At the DFT (r2SCAN) level, NdBi₂O₄Cl (space group No. 123) shows a r2SCAN-BTE phonon thermal conductivity at 300 K, maximised over all directions of 8.00 W/m·K.
According to DFT (r2SCAN), PrLuO₃ perovskite has a r2SCAN-BTE phonon thermal conductivity at 300 K, maximised over all directions of 2.74 W/m·K.